ωB97M-V//ωB97X-D3(BJ) run on gas-phase dissociation Se(SiMe3)Cl⁺ → SeCl + SiMe3⁺ (remark: not checked against measurements) finished: dissociation energy at 0 K = 1.13 eV
PBEsol + Kubo-Greenwood run on CW [P-6m2, #187], random vacancies on the W sublattice, 11.8 defects per 100 lattice sites, i.e. 24% of the W sublattice, static lattice, directionally averaged (remark: not checked against measurements; some light atoms bonded to each other; not fully relaxed) finished: residual resistivity = 273 μΩ cm, residual resistivity per defect concentration = 23 μΩ cm per % of sites
harmonic transition-state theory on RPBE//rev-vdW-DF2 run on the reaction cyclo[CCHCHCHCHCH]* → CHCHCHCCHCH* on Ru(10-11) finished: log10 of the forward rate constant in s⁻¹ (200 °C) = 2.2, log10 of the forward rate constant in s⁻¹ (300 °C) = 4.1, log10 of the forward rate constant in s⁻¹ (400 °C) = 5.5, log10 of the backward rate constant in s⁻¹ (300 °C) = 3.5
binary-encounter-Bethe (BEB) theory on Hartree-Fock orbitals with an ωB97M-V threshold run on gaseous AlH(OH), name: hydrido(hydroxo)aluminium (remark: not checked against measurements) finished: peak total electron-impact ionization cross section = 5.43 Å², electron energy at the peak of the ionization cross section = 64 eV
scalar-relativistic r2SCAN run on carbon–arsenic neutral-atom pair in isolation, lowest state found, positive when the dipole vector (− to +) points toward As finished: dipole moment (0.9 Å apart) = 0.90 D, dipole moment (1 Å apart) = 0.96 D, dipole moment (1.1 Å apart) = 0.92 D, dipole moment (1.2 Å apart) = 0.93 D, dipole moment (1.3 Å apart) = 0.99 D, dipole moment (1.4 Å apart) = 1.08 D
CCSD(T)//ωB97X-D3(BJ) run on gas-phase DEA reaction SiH2(NiPr2) + e⁻ → SiH(NiPr2)⁻ + H (remark: not checked against measurements) finished: thermochemical threshold energy at 0 K = 2.02 eV
HSE06 run on β-Ga2O3 [C2/m], Co on Ga's site, charge -1, spin 3/2, on the Ga site with 6 O at a mean 2.00 Å, about Cs symmetry, nucleus: O with 2 Ga at 1.80 to 1.89 Å and 1 Co at 2.05 Å, 2.05 Å from the atom with the most spin, mean of 2 alike finished: principal ¹⁷O hyperfine value (smallest in size) = -11.2 MHz, principal ¹⁷O hyperfine value (middle in size) = -12.3 MHz, principal ¹⁷O hyperfine value (largest in size) = -19.7 MHz, core-polarization part of the isotropic ¹⁷O hyperfine coupling = 1.71 MHz
r²SCAN run on a-In–Ga–Zn–O with cation ratio In:Ga:Zn = 1:1:4, O atom (bonded to 1 Ga and 2 Zn; 2.07 Å from the defect) at interstitial H (charge +1; as a hydroxyl; nearest metals Zn at 2.3 Å, Zn at 2.5 Å, Zn at 2.5 Å, In at 2.6 Å and Ga at 2.7 Å) (remark: not checked against measurements; a learned potential made the glass; without the cell's charged background, about 0.2 eV higher per unit of positive charge; with the core hole its sign may differ) finished: initial-state O 1s binding-energy shift (relative to its element's mean in the defect-free film) = -0.08 eV, initial-state O 1s binding-energy shift (relative to the same atom without the defect) = 0.05 eV
r2SCAN+SOC run on L10 HgPt, r²SCAN geometry finished: product ρλ of resistivity and mean free path (constant mean free path, along a) = 15.8 ×10⁻¹⁶ Ω m², product ρλ of resistivity and mean free path (constant mean free path, along c) = 8.81 ×10⁻¹⁶ Ω m², product ρλ of resistivity and mean free path (constant mean free path, from the conductivity's mean over directions) = 12.5 ×10⁻¹⁶ Ω m²
LAK with a full core hole on r2SCAN geometries run on a-In–Ga–Zn–O with cation ratio In:Ga:Zn = 1:3:6, O atom (neighbours Ga at 1.86 Å (which has 4 O), Zn at 1.92 Å (3 O), Zn at 2.13 Å (4 O), In at 2.29 Å (6 O); 2.5 Å from the defect) at an O vacancy (charge +2; the missing O was bonded to 1 Ga and 3 Zn; nearest metals Zn at 2.2 Å, Ga at 2.5 Å, Zn at 2.6 Å, Zn at 2.7 Å and Zn at 3.4 Å), spectral broadening 1 eV, measured ZnO peak used as the energy calibration standard (remark: not checked against measurements; a learned potential made the glass) finished: peak cross-section of the O K-edge absorption (1st of 4 peaks) = 1.37 Mb, peak cross-section of the O K-edge absorption (2nd of 4 peaks) = 0.64 Mb, peak cross-section of the O K-edge absorption (3rd of 4 peaks) = 0.48 Mb, peak cross-section of the O K-edge absorption (4th of 4 peaks) = 0.49 Mb
r2SCAN on r2SCAN+rVV10 geometries run on amorphous SiO2 surface at a coverage of 4.1 F atoms per nm², Mo atom (in Cl3MoO; bonded to O and 3 Cl, and to O of the surface) of reacted MoOCl4 (split into Cl3MoO (on O) and Cl (on Si)), coverage = 0.69/nm2 (remark: one small patch, and a learned potential made the glass; the surface is metastable, as it has a lower form; other products may be lower) finished: Bader charge of Mo (ground state) = 2.49 e
RPBE run on B2CoMo2 [Immm, #71] (remark: not checked against measurements) finished: ballistic conductance per area (across the (001) plane) = 0.558 ×10¹⁵ S/m², ballistic conductance per area (across the (100) plane) = 0.688 ×10¹⁵ S/m², ballistic conductance per area (across the (010) plane) = 0.766 ×10¹⁵ S/m², ballistic conductance per area (across the (110) plane) = 0.709 ×10¹⁵ S/m², ballistic conductance per area (across the (101) plane) = 0.671 ×10¹⁵ S/m², ballistic conductance per area (across the (011) plane) = 0.716 ×10¹⁵ S/m²
r2SCAN+rVV10 run on amorphous Al2O3 with 7.2 OH per nm², reaction O-H* + SiH3Me → O-SiH2Me* + H2 (SiH3Me = methylsilane), 1.11 nm² cell (remark: one patch of a glass that a learned potential made; other bonds change too; the slab has a lower form) finished: length of the new Si-O bond in the product = 1.67 Å
HSE06 on r2SCAN geometries run on 4H-SiC (P63mc) with Bi on 2.78% of the C sites (1.3×10²¹ cm⁻³), periodic array of neutral dopants, site beside 4 Si (hexagonal), at the undoped r2SCAN lattice, site symmetry 3m, no spin-orbit coupling (remark: not checked against measurements; another form is close in energy, and other methods may prefer it; dopant states pin the Fermi level, so the carrier count is an estimate; the valence band edge is ill-defined) finished: calculated mean energy of the second-lowest minority-spin impurity band in the gap (above the valence band edge) = 0.77 eV, calculated bottom of the second-lowest minority-spin impurity band in the gap (above the valence band edge) = 0.38 eV, calculated top of the second-lowest minority-spin impurity band in the gap (above the valence band edge) = 0.990 eV, filling of the second-lowest minority-spin impurity band in the gap = 100 %, share on Bi of the second-lowest minority-spin impurity band in the gap = 31 %, share on Bi's neighbors of the second-lowest minority-spin impurity band in the gap = 15 %
PBE0-D3(BJ) run on gaseous WCl(NH2)5 finished: W-Cl distance (centre to ligand) = 2.412 Å, shortest W-N distance (centre to ligand) = 1.966 Å, longest W-N distance (centre to ligand) = 1.986 Å, intrinsic atomic orbital charge on the central W = 1.71 e, Bader charge on the central W = 2.83 e
r²SCAN run on 4H-CSi, F-vacancy pair (F_C–v_Si), ground-state configuration in each charge state (remark: not checked against measurements) finished: transition level above valence band (0/-1) = 1.73 eV, pressure coefficient of the transition level's height above the valence band (0/-1) = 5 meV/GPa, pressure coefficient of the transition level's depth below the conduction band (0/-1) = -2 meV/GPa
r2SCAN + transition-state theory with r2SCAN vibrations run on IrSi [Pnma, #62], 0.2 at.% Si-rich (remark: this method missed its lab check on diffusion in compounds; the perfect crystal would probably distort at 0 K; the crystal distorts easily, so it may depend on the cell; may not be converged with the cell's size; a lower path may exist) finished: Arrhenius activation energy at 300 °C of the net-transport (not tracer) diffusivity of Si (along c) = 2.02 eV, log10 of the net-transport (not tracer) diffusivity of Si in cm²/s at 100 °C (along c) = -31.4, log10 of the net-transport (not tracer) diffusivity of Si in cm²/s at 300 °C (along c) = -21.9, log10 of the net-transport (not tracer) diffusivity of Si in cm²/s at 400 °C (along c) = -19.2, prefactor of the net-transport (not tracer) diffusivity of Si (along c) = 8e-05 cm²/s, activation volume of the net-transport (not tracer) diffusivity of Si (along c) = -0.09 atomic volumes
ωB97M-V/SMD//B3LYP-D4 run on intermediate in the aqueous cleavage of the Si-O bond of Si(OH)3-OH by acid hydrolysis with H3O⁺, 3 further explicit waters, etchant at 1 mol/L, associative path; at this point: adduct finished: Si-O Wiberg bond order (bond to the leaving group) = 0.42, intrinsic atomic orbital charge on the central Si = 1.90 e, intrinsic atomic orbital charge on the leaving O = -0.69 e
r²SCAN run on AsGa [F-43m, #216], under uniaxial compression along [111], all other stress components relaxed (remark: past the first instability in r2SCAN) finished: lowest phonon frequency (over a small supercell's wavevectors without the translations, negative if imaginary, at 20% compressive strain) = 1.28 THz
PBEsol run on Si-I, Bi–vacancy pair (E center) (Bi_Si–v_Si), in the most stable geometry along its diffusion pathway (remark: the same calculation in r2SCAN missed its lab check) finished: relaxation volume (charge -1, Fermi level at the valence band top) = -5.2 Å³, relaxation volume (charge -1, Fermi level at the conduction band bottom) = -2.2 Å³
HSE06 + Boltzmann transport with a constant mean free path run on Li2AuGe [F-43m], r2SCAN structure (remark: not checked against measurements) finished: transverse orbital magnetoresistance Δρ/ρ (averaged over three axes, with field times mean free path at 100 T nm) = 0.61 %, transverse orbital magnetoresistance Δρ/ρ (averaged over three axes, with field times mean free path at 1000 T nm) = 20 %, longitudinal orbital magnetoresistance Δρ/ρ (averaged over three axes, with field times mean free path at 100 T nm) = 0.66 %, longitudinal orbital magnetoresistance Δρ/ρ (averaged over three axes, with field times mean free path at 1000 T nm) = 17 %
one-shot HSE06 on r2SCAN+rVV10 orbitals and geometries run on Pbcn HfO2 (110) slab in vacuum (4 cation layers), H2O adsorbed on both surfaces at 2 per 39 Å² each, indexed to lattice parameters 4.9, 5.7 and 5.2 Å (remark: not checked against measurements) finished: energy relative to the bulk monoclinic (P21/c) phase and free H2O at 0 K = 62.6 meV per cation, energy of the crystal that it was cut from relative to the bulk monoclinic (P21/c) phase = 65.4 meV per cation
r2SCAN+rVV10 with PBEsol's Born charges and ε∞ run on rutile TiO2 with 1 Te for Ti in 16 formula units, stress-free, space group Fmm2, the ideal rutile cell's axes a ≤ b, single domain at 0 K and fixed strain (remark: this method missed its lab check; a very soft mode makes the permittivity uncertain along one axis; functionals disagree on how polar it is; the cell is polar, so this may be a frozen ferroelectric's response; its symmetry isn't settled; undoped rutile TiO2 comes out much too soft) finished: lowest principal static permittivity = 190, middle principal static permittivity = 1370, lower bound on the highest principal static permittivity = 690
HSE06 on r2SCAN geometries run on amorphous InGaZnO4 quenched at 3 K/ps, O atom (bonded to 2 Ga and 1 Zn; to 1 In, 2 Ga and 1 Zn without the defect; 3.57 Å from the defect) at an O vacancy (charge 0; the missing O was bonded to 3 In and 1 Zn; nearest metals In at 1.4 Å, In at 2.0 Å, In at 2.7 Å, Zn at 2.7 Å and Ga at 3.1 Å) (remark: such values missed their lab check; a learned potential made the glass; it may ionize in a larger cell) finished: quadrupole coupling C_Q of ¹⁷O = 4.36 MHz